Computed values

With LDA, we obtain for a neutral Ti-on-W antisite (Ti(W)) in Zr3TiWSi3 in P-6c2 (32-atom supercell) a DOS within ~0.4 eV of E_F of 0.602 states/eV per atom.
With HSE06, we obtain for a neutral Ge interstitial (Ge(i)) in La2Ni3GaGe4 in P-4m2 (30-atom supercell) a DOS within ~0.4 eV of E_F of 0.286 states/eV per atom.
Calculations on a neutral Cr-site vacancy (V(Cr)) (site 4 of 4) in KCr3S5 in C2/m (36 atoms per supercell, pure elements as reference) with r²SCAN (remark: not the ground state) yield a formation enthalpy of 4.5 eV.
Calculations on a neutral Sn vacancy (site 3 of 6) in CoAu2Cu3Sn6 in P3m1 (36-atom cell, from the pure elements) with PBEsol yield a formation enthalpy of 1.5 eV.
With PBEsol, we obtain for Fe substituting for Mn in FrRbMnF5 in Pmmm (1 in 4) a total spin magnetic moment of the cell of 1 μB and a maximum site-projected spin moment of 3.967 μB.
Calculations on InHBr (001) in C2/m (d_slab = 4.5 Å) with HSE03 yield an ionization potential (IP) of 5.9 eV.
With r2SCAN-L, we obtain for Sc8Ir4ZnIn in C2/m a computed band-gap energy of 0.0 eV.
With HSE06, we obtain for a Mo substitutional on W (Mo(W)) (site 1 of 3) in NbW3Se6Te2 in Pm (substitution level 1/6) a DOS within ~0.4 eV of E_F of 0.196 states/eV per atom.
Calculations on Na2TiTeO6 (11-20) in R-3 (d_slab = 8.1 Å) with N12 yield an ionization potential (IP) of 6.5 eV.
With HSE06, we obtain for CoNi2Cu3Al6 in Cmmm a DOS within ~0.4 eV of E_F of 0.188 states/eV per atom, a spin polarization ratio near the Fermi energy of -12.39 % and a maximum site-projected spin moment of 1.377 μB.
Calculations on Rb3KZn2SnPb in Pm with r²SCAN yield an E_form of -0.2 eV atom⁻¹.
Calculations on UPS (100) in P4/nmm (d_slab = 5.6 Å) with PBEsol+SOC yield a DOS within ~0.2 eV of E_F of 1.634 states/eV per atom, a maximum site-projected spin moment of 1.680 μB and a highest atom-resolved orbital moment m_L in absolute value of 1.807 μB.